* Fe<sub>4</sub>Ir<sub>15</sub>Pd in P4/mmm: r2SCAN meta-GGA avg. Bader vol. (Fe) 9.0 Å3, avg. Bader vol. (Ir) 15.3 Å3, avg. Bader vol. (Pd) 12.8 Å3
* MgPtF<sub>6</sub> in C2/m: r2SCAN+rVV10 Pt 5d PDOS per atom integrated over occupied states 7.3, centroid of the occupied Pt 5d PDOS (E<sub>VBM</sub> = 0) -3.24 eV, F 2p PDOS per atom integrated over occupied states 5.6, centroid of the occupied F 2p PDOS (E<sub>VBM</sub> = 0) -3.59 eV
* Bi<sub>2</sub>O(PO<sub>4</sub>) in C2/c: r2SCAN meta-GGA mean Bader charge on bismuth atoms 1.73 e, mean Bader charge on phosphorus atoms 3.86 e, mean Bader charge on oxygen atoms -1.46 e
* BaSr<sub>2</sub>In<sub>2</sub>O<sub>6</sub> in I4mm: r2SCAN + spin-orbit coupling VB spin splitting 0.00 meV, spin splitting Δ<sub>CB</sub> 0.00 meV
* Chevrel phase LiMo<sub>6</sub>S<sub>8</sub>: r2SCAN meta-GGA mean atomic volume 18.2 Å3/atom
* Ti<sub>3</sub>MnRu<sub>2</sub>Al<sub>3</sub> in P-62m: r2SCAN meta-GGA Ti-site V<sub>zz</sub> -1.73 ×10²¹ V/m², electric field gradient asymmetry η at the titanium nucleus 0.26, magnitude of the Ti quadrupole coupling constant 10.3 MHz, highest-frequency Ti NQR line 2.19 MHz, Mn-site V<sub>zz</sub> 6.15 ×10²¹ V/m², electric field gradient asymmetry η at the manganese nucleus 0.00
* Zr<sub>5</sub>ZnSi<sub>3</sub> in P6<sub>3</sub>/mcm: r2SCAN meta-GGA unscreened Drude ħω_p 3.07 eV, smallest eigenvalue of the unscreened plasma frequency tensor 2.04 eV, lowest plasmon energy 17.09 eV, total solar absorptance of an opaque surface 47 %, T<sub>vis</sub> of a 10 nm film 24 %, spectral width of the indefinite-permittivity range 0.00 eV
* Na<sub>2</sub>Cu<sub>2</sub>Si<sub>4</sub>O<sub>11</sub> in P-1: r2SCAN meta-GGA ∂E<sub>g</sub>/∂p 9.6 meV/GPa, theoretical band gap volume deformation potential -0.47 eV, theoretical a<sub>V</sub> (lowest direct gap) -0.15 eV, logarithmic volume derivative of the magnetic moment -0.06, bulk modulus 49.0 GPa
* Cu<sub>2</sub>Ag<sub>3</sub>Au<sub>4</sub> in C2/m: r2SCAN meta-GGA mean interband ε″ (800–2500 nm) 16
* CsPTeO<sub>5</sub> in P-1: r2SCAN + spin-orbit coupling VB spin splitting 0.00 meV, valence-band linear Rashba/Dresselhaus spin-splitting coefficient 0.00 eV Å, spin splitting Δ<sub>CB</sub> 0.00 meV, conduction-band spin-splitting coefficient α 0.00 eV Å
* Ag<sub>6</sub>CoF<sub>12</sub> in P-1: r2SCAN+U elastic constant C<sub>24</sub> 6.4 GPa, elastic constant C<sub>25</sub> 5.6 GPa, elastic constant C<sub>26</sub> 6.3 GPa, elastic constant C<sub>34</sub> 9.2 GPa, elastic constant C<sub>35</sub> 5.3 GPa, elastic constant C<sub>36</sub> 4.7 GPa
* Rb<sub>2</sub>LiTiSb<sub>2</sub> in Ibam: r2SCAN+rVV10 electron DOS mass m<sub>de</sub> 3.1 m_0, N<sub>c</sub> at 300 K 1.4e+20 cm⁻³, ΔE to next CB (same spin) 0.37 eV, effective mass (holes) 15 m_0, m<sub>h</sub>* (DOS) 12 m_0, VB effective density of states at 300 K 9.8e+20 cm⁻³
* Ce<sub>2</sub>AuSi<sub>3</sub> in P-6m2: r2SCAN meta-GGA magnitude of the Ce spin magnetic moment with spin-orbit coupling 0.81 μ_B
* Tl<sub>2</sub>TiCl<sub>2</sub>F<sub>4</sub> in C2/m: r2SCAN + spin-orbit coupling VB spin splitting 0.00 meV, valence-band linear Rashba/Dresselhaus spin-splitting coefficient 0.00 eV Å, spin splitting Δ<sub>CB</sub> 0.00 meV, conduction-band spin-splitting coefficient α 0.00 eV Å
* Sr<sub>3</sub>Ag<sub>4</sub>Si<sub>2</sub> in C2/m: r2SCAN meta-GGA Si-site V<sub>zz</sub> -1.55 ×10²¹ V/m², electric field gradient asymmetry η at the silicon nucleus 0.75
* La<sub>12</sub>MgNi<sub>6</sub> in Im-3: r2SCAN meta-GGA interstitial electron count per f.u. 0.52